Calculated properties

| Formula | Functional | Remark | Result |
|---|---|---|---|
| glassy Si0.81Sr0.19O0.622N0.792 | r2SCAN with HSE06's shift | a learned potential made the glass | computed E_Tauc 4.738 eV; real part of the refractive index at 633 nm 1.819 |
| amorphous Hf63Sc32La5 oxide | r2SCAN+rVV10 | a learned potential made the glass | mass density 7.650 g/cm^3; elastic modulus 136.498 GPa; mean cationic coordination number ⟨CN⟩ 6.223; avg. bond length 2.128 Å; E_form -3.761 eV/atom |
| glassy (In2O3)0.384(SnO2)0.4(Ga2O3)0.144(Al2O3)0.072 | r2SCAN+rVV10 | a learned potential made the glass | minimum thermal conductivity κ_min at 300 K from the Cahill model 0.93 W/m-K; Cahill-Pohl lower limit to the thermal conductivity at high T 1.0 W/m-K; compressional wave velocity 5.01 km/s; transverse elastic wave velocity 2.56 km/s |
| glassy In10Te57Se33 | r2SCAN+rVV10 | a learned potential made the glass | mass density 5.517 g/cm^3; elastic modulus 21.051 GPa; ⟨CN⟩ 2.640; avg. bond length 2.738 Å; E_form -0.050 eV/atom |